| formula | symmetry | case | method | remark | result |
|---|---|---|---|---|---|
| gas-phase dissociation Pt(MeCp)Me2(NH2) → Pt(MeCp)Me2 + NH2 | - | - | ωB97M-V//ωB97X-D3(BJ) | not checked against measurements | bond dissociation energy (BDE) at 0 K 2.08 eV |
| polar orthorhombic (Pca21) HfO2 with Se on 1.56% of the anion sites | - | stress-free, Hf32O63Se cell | r²SCAN+rVV10 | - | ρ 10.537 g/cm3; effective polar phonon frequency 304 1/cm |
| cubic gallium(III) arsenide | - | nitrogen substituting for arsenic next to a hydrogen interstitial, charge 0, spin 1/2, about C3v symmetry, nucleus: Ga with 1 H at 2.19 Å and 3 As at 2.43 Å, with the most spin | HSE06 | - | N↑ − N↓ in the atom's Voronoi cell 0.318 electrons; s-projected spin magnetization within the atom's PAW sphere 0.081 electrons; site-projected net spin of p character (PAW sphere) 0.245 electrons; d-orbital spin population in the atom's PAW sphere 0.003 electrons |
| gas-phase dissociative ionization e⁻ + Si(GeH3)(NMe2)3 → Si(GeH3)(NMe2)2 + NMe2⁺ (rearranged) + 2 e⁻ | - | - | ωB97M-V//ωB97X-D3(BJ) | not checked against measurements | thermodynamic threshold (T = 0 K) 9.81 eV |
| a-GaZnO (Ga:Zn = 2:1) | - | Ga atom (bonded to 4 O at 1.81 to 1.87 Å) (the 3rd highest in coupling of 4 such), non-defective cell, melt-quench realization 6 | r²SCAN with semicore states | such values missed their lab check; a learned potential made the glass | ⁷¹Ga NMR quadrupolar coupling parameter C_Q -14.5 MHz |
| a-GaZnO (Ga:Zn = 1:2) | - | O atom (bonded to 1 Ga and 3 Zn; 2.84 Å from the defect) at an O vacancy holding one H (charge +1; as H on metal; the missing O was bonded to 1 Ga and 2 Zn; nearest metals Ga at 1.8 Å, Zn at 1.9 Å, Zn at 2.4 Å, Zn at 3.3 Å and Zn at 3.4 Å) | HSE06 on r²SCAN geometries | such values missed their lab check; a learned potential made the glass | ¹⁷O NMR quadrupolar coupling parameter C_Q -2.60 MHz |
| a-GaZnO (Ga:Zn = 1:5) | - | O atom (bonded to 1 Ga and 2 Zn; 3.15 Å from the defect) at an O vacancy holding one H (charge +1; as H on metal; the missing O was bonded to 4 Zn; nearest metals Zn at 1.6 Å, Zn at 2.0 Å, Zn at 2.1 Å, Zn at 2.9 Å and Zn at 3.5 Å) | r²SCAN | such values missed their lab check; a learned potential made the glass | ¹⁷O NMR quadrupolar coupling parameter C_Q 5.12 MHz; electric-field-gradient (EFG) asymmetry η 0.41 |
| Al | Fm-3m | cleavage through a sheet of Ti on Al sites in the (111) plane, 3.63 Ti per nm² or 1 per 4 primitive cells of the plane, neutral cell, cut between atomic planes 2.30 Å apart, with Ti in the crystal before cleaving | r²SCAN | estimated from the stress that remains | elongation along the sheet normal 0.09 Å |
| a-GaZnO (Ga:Zn = 1:1) | - | Zn atom (bonded to 4 O; 2.58 Å from the defect) at interstitial H (charge +1; as a hydroxyl; nearest metals Ga at 2.4 Å, Zn at 2.6 Å, Ga at 3.2 Å, Zn at 3.4 Å and Zn at 3.6 Å) | LAK on r²SCAN geometries | such values missed their lab check; a learned potential made the glass; includes a lasting rearrangement of the glass | ⁶⁷Zn NMR quadrupolar coupling parameter C_Q -13.0 MHz |
| GaAlSb2 | P-4m2 | Ge on Al's site, an ordered alloy, with the pure elements as reservoirs | HSE06 | not checked against measurements | E_form (E_F at midgap) 1.04 eV; lowest-formation-energy charge state at midgap 1 e; formation energy E_f of the defect with charge +1 for a Fermi level at the top of the valence band 0.49 eV |
| surface step chd* → cyclo[CH2CHCHCHCHCH]* + H* on the Ir(111) surface carrying 2.9 preadsorbed CH2CHCH2 per nm² | - | 1.03 nm² cell, chd: 1,3-cyclohexadiene | RPBE//rev-vdW-DF2 | the layer rearranges into a higher form than its reference, and a lower one may exist; any barrier to entering the layer is left out | saddle-point energy with respect to the gaseous reactant 1.54 eV |
| InAl3As4 | P-43m | Ir on Al's site, an ordered alloy | r²SCAN | this charge state isn't settled | QTAIM charge of the Ir atom with the defect in the 0 charge state -0.25 e; QTAIM charge of the Ir atom with the defect in the -1 charge state -0.28 e; QTAIM charge of the Ir atom with the defect in the -2 charge state -0.36 e |
| bare monoclinic HfO2(-111) | - | reaction TiCl3* → TiCl2* + Cl* (further dissociation; following TiCl4 → TiCl3* + Cl*; the grafted Ti is bonded to two O of the surface), surface cell area 1.31 nm² | transition-state theory on HSE06-D3(BJ)//r²SCAN+rVV10 | not checked against measurements | log10 of the rate coefficient for crossing the barrier, in s⁻¹, at 100 °C 11.5; log10 of the rate coefficient for crossing the barrier, in s⁻¹, at 200 °C 11.7; log10 of the rate coefficient for crossing the barrier, in s⁻¹, at 300 °C 11.8; log10 of the rate coefficient for crossing the barrier, in s⁻¹, at 400 °C 11.9 |
| polar orthorhombic (Pca21) Hf0.5Zr0.5O2 with Ba on 6.25% of the cation sites and compensating vacancies on 3.12% of the O sites | - | clamped to the polar phase's (001) plane at -2% biaxial strain, in its own lowest orientation, one quasi-random Hf15Zr15Ba2O62 cell | r²SCAN+rVV10 | not checked against measurements | energy above the polar Pca2_1 film -22.2 meV per formula unit |
| loss of one H atom from adsorbed BH2I to the Mo(111) surface, leaving BHI* and H* | - | - | RPBE//rev-vdW-DF2 | the path may rise further; only an estimate, as no saddle converged; a reactant or product has no intact minimum; further bonds break past the saddle | forward activation barrier from the adsorbed reactant 0.02 eV |
| amorphous In-Ga oxide (In:Ga = 2:1) | - | O atom (neighbours In at 2.08 Å (which has 6 O), In at 2.11 Å (6 O), In at 2.13 Å (5 O); 2.84 Å from the defect) at an O vacancy holding one H (charge -1; as H on metal; the missing O was bonded to 2 In and 1 Ga; nearest metals In at 1.9 Å, In at 2.0 Å, Ga at 2.8 Å, In at 3.4 Å and In at 3.4 Å) | r²SCAN ΔSCF | not checked against measurements; a learned potential made the glass; it may ionize in a larger cell; metals trap two of the electrons, and in HSE06 such forms are almost never as stable as charge +1; includes a lasting rearrangement of the glass; without the cell's charged background, about 0.2 eV higher per unit of positive charge | O 1s chemical shift in binding energy, referenced to the average of all O sites in the defect-free film -0.67 eV |